Computed values

compound & symmetry & method & result \\
\hline
ordered MoSe$_{0.5}$S$_{1.5}$ & P$\bar{6}$m2 & r²SCAN+rVV10 & bulk elastic modulus 56 GPa \\
Gd$_6$NiCl$_{10}$ & P$\bar{1}$ & r²SCAN+rVV10 & n(Cl 3p) per atom summed over filled states 5.4; centroid of the occupied Cl 3p PDOS (E$_{VBM}$ = 0) -5.67 eV \\
ZnIr$_2$Te$_4$ & Fd$\bar{3}$m & r²SCAN+rVV10 & bulk elastic modulus 86 GPa \\
Rh6Ir2Cu & C2/m & r2SCAN meta-GGA & atomic volume 14 Å³ per atom \\